Calculated properties

Calculations on the band of the bend of NH bonded to two Si (the highest in wavenumber of 3 such; one mode per cell) at the reacting site after the step N-H* + B2H6 → N-B2H5* + H2 on β-Si3N4(0001) surface terminated with 6.0 NH2 and 6.0 NH per nm² (cell covering 1.5 square nanometres) with r2SCAN+rVV10 (remark: not checked against measurements; the product may have lower forms) yield an IR band intensity per simulation cell (electric field along the surface normal) of 12 km/mol.
Calculations on the band of the Si-O stretch of OH bonded to Si (one mode per cell) at the reacting site after the step O-H* + RuCp2 → O-Ru(C5H5)* + CpH on (101)-oriented alpha-cristobalite SiO2 with 4.9 Q3 Si-OH surface sites per nm² (cell covering 1.6 square nanometres) with r2SCAN+rVV10 (remark: not checked against measurements; the product may have lower forms) yield an IR band intensity per simulation cell (electric field along the surface normal) of 54 km/mol.
With rev-vdW-DF2, we obtain for the band of the bend of SiH bonded to Ge and two Si (2 modes per cell) at the reacting site after the step H* + H* → H2(g) (at two bonded surface atoms (Ge-H and Ge-H)) on Si(110):H (cell covering 1.3 square nanometres) (remark: not checked against measurements; the product may have lower forms) an IR band intensity per simulation cell (electric field along the surface normal) of 1.3 km/mol.
With r2SCAN+rVV10, we obtain for the band of the up-and-down vibration of H bonded to three Mo (mixed with the in-plane vibration of H bonded to three Mo; one mode per cell) at the reacting site after the step C5H5* → C5H4* + H* (earlier: Cp is adsorbed alone) on bare Mo(110) (1.1 nm² cell) (remark: not checked against measurements; the product may have lower forms) an IR band intensity per simulation cell (electric field along the surface normal) of 0.0 km/mol.